1. ordered Ga$_{1.5}$Al$_{0.5}$O$_{3}$ (P2$_{1}$/m), carriers: electrons: HSE06 HSE06 electron effective mass along the lightest direction 0.30 m_0, largest principal electron effective mass (HSE06) 0.35 m_0, assured electron density-of-states effective mass (HSE06) 0.32 m_0, HSE06 Fermi surface complexity factor for electrons 1, assured n-type complexity factor calculated with the HSE06 hybrid functional 1, smallest HSE06 direct gap between the first and second conduction bands near the band edge 1.64 eV
2. In$_{3}$SbAsP (Cm), carriers: electrons: HSE06 HSE06 electron effective mass along the lightest direction 0.04 m_0, largest principal electron effective mass (HSE06) 0.05 m_0, assured electron density-of-states effective mass (HSE06) 0.04 m_0, HSE06 Fermi surface complexity factor for electrons 0.8, assured n-type complexity factor calculated with the HSE06 hybrid functional 0.8, smallest HSE06 direct gap between the first and second conduction bands near the band edge 1.74 eV